Crystal & Symmetry & System & Method & Remark & Result & observed \\
\hline
tetragonal Co$_{5}$NbTa$_{2}$Ti$_{2}$ & P4/mmm & -3% biaxial strain parallel to (110) & GGA-PBEsol & - & electronic DOS in a window of about ±0.2 eV centered on the Fermi energy 1.156 states/eV per atom; average in-plane stress (tensile positive) -7.117 GPa & - \\
TiPd4AuZn2 & R-3m & - & GGA-PBE & - & electronic DOS in a window of about ±0.2 eV centered on the Fermi energy 0.610 states/eV per atom & - \\
cubic CsI$_{3}$Sn & - & - & r²SCAN & - & calculated energy gap 0.43 eV & - \\
zinc blende AsGa & F-43m & - & GW (G0W0 from PBE) & - & calculated E$_{g}$^dir 0.961 eV & band gap 1.5 eV (300 K) \\
SrPbZr2S6 & Pmm2 & - & PET-MAD-S 1.6 (machine-learned potential) & - & minimum optical phonon frequency ω$_{min}$ at the Γ point (imaginary modes negative) 37.27 cm^-1 & - \\
orthorhombic Si$_{6}$Ta$_{2}$V & Fmmm & - & SevenNet-l3i5 (machine-learned potential) & - & atomic volume 14.1 Å3/atom & - \\
NaPbI3 & Pm-3m & - & GGA-PBEsol & - & formation energy -0.86 eV per atom & - \\
GeSe$_{4}$Zn$_{3}$ & - & nanosheet & GGA-PBE & - & formation energy -0.12 eV per atom & - \\
HfZrGe2O8 & I-4 & - & GGA-PBEsol & doubtful & hole effective mass (harmonic mean over directions) 1.388 m_0 & - \\
vacancy-ordered double perovskite Cl$_{6}$Cs$_{2}$Pb & - & - & WC & - & calculated energy gap 1.44 eV & - \\
4H-CSi & - & -2.4% strain along [0001], no Poisson relaxation & HSE & - & calculated energy gap 3.20 eV & unstrained CSi (4H, P63mc): band gap 3.26 eV (below 5 K) \\
orthorhombic HfO$_{4}$Zr & Cmmm & +3% (001) biaxial strain, out-of-plane dimension fixed & GGA-PBE & - & energy difference ΔE with respect to the unstrained lattice 27.70 meV/atom; average in-plane stress (tensile positive) 10.74 GPa & - \\
Ba2ZrTiO6 & P4mm & -1.5% biaxial strain in the (001) plane & GGA-PBEsol & without LO-TO splitting & highest-frequency Γ mode without LO–TO splitting 802 cm^-1 & - \\
trigonal Mo$_{3}$N$_{4}$V & P-3m1 & - & DFT-LDA & - & atomic volume 9.4 Å3/atom & - \\
monoclinic NbS$_{2}$Se$_{2}$Sn & Cm & - & PBE+D3(BJ) & - & mean distance d$_{avg}$ of the 6 nearest atoms from the Sn site 2.814 Å & - \\
hexagonal Rb3Sb & P63/mmc & - & PBE0@PBE & - & calculated energy gap 1.27 eV & Rb3Sb (β, cubic): band gap 1.0 eV \\
Ga5AlP6 & C222 & +2.4% biaxial strain in the (001) plane & GGA-PBEsol & - & minimum optical phonon frequency ω$_{min}$ at the Γ point (imaginary modes negative) 95.52 cm^-1 & - \\
SnO & - & sheet, +2% uniaxial strain in its plane, at right angles to a shortest lattice vector & WC & - & ionization energy 5.46 eV & - \\
cubic CoNi$_{3}$Si$_{8}$ & Pm-3m & - & GGA-PBE & doubtful & electronic DOS in a window of about ±0.4 eV centered on the Fermi energy 0.181 states/eV per atom & - \\
triclinic CdHgS$_{4}$Zn$_{2}$ & P1 & Cm-ordered, unlike-pair fraction 54% & Stillinger-Weber (force field) & - & atomic volume 22.3 Å3/atom & - \\
WMo2S6 & P3m1 & -1% uniaxial strain along [11-20] & GGA-PBEsol & doubtful & conduction-band effective mass 0.58 m_0 & - \\
SrBi & Cmcm & at 1.5 GPa & GGA-PBEsol & - & electronic DOS in a window of about ±0.2 eV centered on the Fermi energy 0.705 states/eV per atom; average band velocity magnitude at E$_{F}$ 4.335 10⁵ m/s & - \\
rhombohedral GeI$_{2}$P$_{2}$Sb$_{2}$ & R3m & - & PET-MAD-S 1.6 (machine-learned potential) & - & atomic volume 27.5 Å3/atom & - \\
tetragonal AlInP$_{2}$ & P-4m2 & - & GGA-PBEsol & - & atomic volume 22.7 Å3/atom & - \\
cubic CrS$_{2}$ & Fd-3m & +3% biaxial strain parallel to (001) & DFT-LDA & - & electronic DOS in a window of about ±0.4 eV centered on the Fermi energy 0.683 states/eV per atom; spin polarisation in the vicinity of the Fermi level 77.74 %; maximum local spin moment 2.486 Bohr magnetons & - \\
tetragonal Ge$_{5}$SiSn$_{2}$ & I-42m & +2% (001) biaxial strain, out-of-plane dimension fixed & TPSS & - & calculated energy gap 0.00 eV & - \\
monoclinic CCrNTi & Cm & ε_[010] = +2.4%, uniaxial & GGA-PBE & - & lattice parameter along the a axis 5.105 Å; cell parameter along the b axis 3.094 Å; cell parameter along the c axis 5.083 Å; D$_{calc}$ 5.544 g/cm3; mean NN distance 2.071 Å; shortest C–neighbor distance in the first coordination shell 2.044 Å & - \\
AuAg & Pm-3m & - & DFT-LDA & - & formation energy -0.02 eV per atom & Ag0.5Au0.5 (alloy, Fm-3m): formation enthalpy -0.95 kcal/mol (solid solution) \\
orthorhombic AlLaO$_{6}$Sc$_{2}$ & Pmn2$_{1}$ & - & r²SCAN & - & hole effective mass (harmonic mean over directions) 1.566 m_0 & - \\
WTiO4 & Cmmm & -4.5% biaxial strain in the (100) plane & GGA-PBE & - & lattice parameter along the a axis 6.805 Å; cell parameter along the b axis 6.614 Å; cell parameter along the c axis 2.746 Å; D$_{calc}$ 7.947 g/cm3; mean NN distance 1.927 Å; shortest O–neighbor distance in the first coordination shell 1.888 Å & - \\
hexagonal MnNbSi & P-62m & - & GGA-PBE & - & electronic DOS in a window of about ±0.2 eV centered on the Fermi energy 0.698 states/eV per atom; spin polarisation in the vicinity of the Fermi level 38.10 %; maximum local spin moment 0.769 Bohr magnetons & - \\
NaNbCl6 & - & sheet, -3% biaxial strain in its plane & GGA-PBEsol & - & minimum optical phonon frequency ω$_{min}$ at the Γ point (imaginary modes negative) 18.28 cm^-1 & - \\